First-principles data

a-InGaZnO4 (low density, 5.53 g/cc), O atom (bonded to 2 In, 1 Ga and 1 Zn; 3.73 Å from the defect) at interstitial H (charge -1; as a hydroxyl; nearest metals In at 2.5 Å, Ga at 2.6 Å, In at 2.8 Å, In at 2.8 Å and Zn at 2.9 Å); HSE06 on r²SCAN geometries (remark: such values missed their lab check; a learned potential made the glass; it may ionize in a larger cell; metals trap two of the electrons, and in HSE06 such forms are almost never as stable as charge +1); C_Q (e²qQ/h) of ¹⁷O: 4.93 MHz